Simulation summary

Within MACE-MPA-0 (machine-learned potential), the (11-20) face of trigonal Pb<sub>2</sub>SeSnTe<sub>2</sub> (#164) (4.4 Å film) is found to have a surface energy of 0.14 J/m².
Al<sub>Ge</sub> (next to 4 Ge) in rhombohedral ordered Ge<sub>0.75</sub>Si<sub>0.25</sub> (#160) (1 in 48) was studied in PET-MAD-S 1.6 (machine-learned potential), where its substitution energy equals 0.00 eV.
Neutral V<sub>Ga</sub> in orthorhombic GaInN<sub>3</sub>Sc (#44) (under -2.4% of biaxial strain in the (001) plane ({001} on the underlying tetragonal axes), 30-atom cell) was studied in TPSS, where its net spin moment of the cell equals 3 μB and its largest spin moment on one atom equals 0.509 μB.
Neutral P<sub>In</sub> in zinc-blende InP (#216) (32-atom cell) was studied in HSE06@PBE, where its calculated widest gap near the Fermi level equals 0.752 eV and its calculated gap between filled and empty levels equals 0.752 eV. When undoped InP (F-43m) is measured, the band gap is 1.3 eV (300 K).
The (010) face of thenardite (Na<sub>2</sub>O<sub>4</sub>S) (11.9 Å film) was studied in MACE-MPA-0 (machine-learned potential), where its surface energy equals 0.47 J/m².
orthorhombic AgGaOS (#25) was studied in vdW-DF-cx, where its formation energy equals -0.86 eV per atom.
Within PBE+D3(BJ), Mg3S2Te (P31m) (remark: doubtful) is found to have a hole mass (harmonic mean over directions) of 0.627 m_e.
Within HSE06@PBE, the (010) surface of GaNbO4 (Cmmm) (13.4 Å film) is found to have a calculated smallest direct gap of 3.829 eV.
The (11-20) surface of CdZnSe2 (R3m) (6.2 Å film) was studied in DFT (PBEsol), where its surface energy equals 0.37 J/m².
Within r2SCAN+D3(BJ), Ta substituting for Zr (site 1 of 2) in HfZr3O8 (I-42m) (1 in 12) is found to have a net spin moment of the cell of 1 μB.
Within DFT (r2SCAN), neutral V<sub>Sc</sub> (site 1 of 3) in monoclinic AlGa<sub>2</sub>N<sub>6</sub>Sc<sub>3</sub> (#8) (36-atom cell) is found to have a net spin moment of the cell of 3 μB and a largest spin moment on one atom of 0.633 μB.
Neutral V<sub>C</sub> in hexagonal CSi (#194) (48-atom cell) was studied in GFN1-xTB (tight binding), where its density of states within about 0.4 eV of the Fermi level equals 0.113 states/eV per atom.
Fe3ZnC (Pm-3m) was studied in DFT (PBE), where its volume equals 10.7 Å³ per atom.
Ga3PAsSb (P3m1) was studied in PET-OMat-S (machine-learned potential), where its formation energy equals -0.24 eV per atom.
monoclinic ordered Hf<sub>0.5</sub>Ti<sub>0.5</sub>Ge<sub>0.5</sub>Si<sub>1.5</sub> (#5) was studied in DFT (PBE), where its density of states within about 0.4 eV of the Fermi level equals 0.339 states/eV per atom.
Within optB88-vdW, neutral V<sub>Ir</sub> in orthorhombic Ir<sub>2</sub>O<sub>8</sub>RuW (#65) (24-atom cell) is found to have a density of states within about 0.4 eV of the Fermi level of 0.384 states/eV per atom.